DFT results

Compound	Space group	System	Functional	Result
AuInSn	Amm2	-	r²SCAN	calculated band gap 0.00 eV
GeBi4Te7	P-3m1	-	rVV10	average volume per atom 34.8 Å3/atom
CaMnBi2	P4/nmm	under biaxial strain of -3% in the (110) plane	GGA-PBEsol	net spin moment 0.00 μ_B/atom
In2CO	R3m	-	GGA-PBE	average volume per atom 17.1 Å3/atom